Calculations on GeSi₂Se₆ (C2/c, monoclinic) with r²SCAN+rVV10 yield an elongation of the equilibrium crystal shape of 1.19, a flatness of the equilibrium crystal shape of 1.404, a weighted surface energy of the Wulff shape of 0.42 J m-2, an E_form (5 nm NP) of -0.291 eV atom⁻¹ and a sphericity of the Wulff shape of 0.90.
Calculations on Sc₂CuSb₄ (P4̄m2, tetragonal) with r²SCAN+rVV10 (remark: with most of the surface rearranged) yield an elongation of the equilibrium crystal shape of 1, a flatness of the equilibrium crystal shape of 1.08, a Wulff area fraction of the main facet family of 41 %, a weighted surface energy of the Wulff shape of 0.796 J m-2, an E_form (5 nm NP) of -0.444 eV atom⁻¹ and a sphericity of the Wulff shape of 0.95.
Calculations on Sc₃Zr₅N₈ (R3̄m, rhombohedral) with DFT-r2SCAN yield an elongation of the equilibrium crystal shape of 1, a flatness of the equilibrium crystal shape of 1, a Wulff area fraction of the main facet family of 100 %, a weighted surface energy of the Wulff shape of 1.52 J m-2 and an E_form (5 nm NP) of -1.894 eV atom⁻¹.
Calculations on Ti(CO3)2 (P21/c) with r²SCAN+rVV10 (remark: with most of the surface rearranged) yield an elongation of the equilibrium crystal shape of 1.12, a flatness of the equilibrium crystal shape of 1.28, a Wulff area fraction of the main facet family of 22 %, a weighted surface energy of the Wulff shape of 0.83 J m-2, an E_form (5 nm NP) of -1.937 eV atom⁻¹ and a sphericity of the Wulff shape of 0.93.
With DFT-r2SCAN, we obtain for NiPt(CN)₆ (Fm3̄m, cubic) an elongation of the equilibrium crystal shape of 1, a flatness of the equilibrium crystal shape of 1, a weighted surface energy of the Wulff shape of 0.282 J m-2 and an E_form (5 nm NP) of 0.376 eV atom⁻¹.
With DFT-r2SCAN, we obtain for Sr3Fe2O7 (I4/mmm) an elongation of the equilibrium crystal shape of 1, a flatness of the equilibrium crystal shape of 1.59, a Wulff area fraction of the main facet family of 44 %, a weighted surface energy of the Wulff shape of 0.93 J m-2, an E_form (5 nm NP) of -2.329 eV atom⁻¹ and a sphericity of the Wulff shape of 0.85.
Calculations on ScZrSn (P4/nmm, tetragonal) with DFT-r2SCAN yield an elongation of the equilibrium crystal shape of 1, a flatness of the equilibrium crystal shape of 1.645, a Wulff area fraction of the main facet family of 40 %, a weighted surface energy of the Wulff shape of 1.17 J m-2, an E_form (5 nm NP) of -0.387 eV atom⁻¹ and a sphericity of the Wulff shape of 0.87.
Calculations on Zr₃C (R3̄m, rhombohedral) with DFT-r2SCAN yield an elongation of the equilibrium crystal shape of 1, a flatness of the equilibrium crystal shape of 1.111, a Wulff area fraction of the main facet family of 32 %, a weighted surface energy of the Wulff shape of 1.75 J m-2, an E_form (5 nm NP) of -0.207 eV atom⁻¹ and a sphericity of the Wulff shape of 0.93.